N on O's site in amorphous InGaZnO4, at an O site originally bonded to Zn at 1.97 Å, In at 2.06 Å, In at 2.20 Å, In at 2.21 Å
functional: HISS
remark: a learned potential made the glass; not checked against measurements, and a related check on crystals missed; one site in one model
(+1/-1) level's depth below the conduction band minimum: 1.89 eV
(+1/-1) level relative to the valence band maximum: 1.38 eV

wurtzite ZnO (P63mc), S on O's site, neutral, 1e20 defects/cm³, averaged over directions
functional: HSE06 (partly with r2SCAN force constants) + T-matrix and Boltzmann transport
remark: the same calculation in r2SCAN missed its lab check
relative reduction in κ<sub>ph</sub> (300 K): 18 %
Δ(1/κ) at room temperature: 4.2 m K/kW